First-principles data

DFT-HSE06 run on Li2TiN2 (I4_1/acd, no. 142) finished: computed smallest valence-to-conduction band separation at the same k-point = 3.39 eV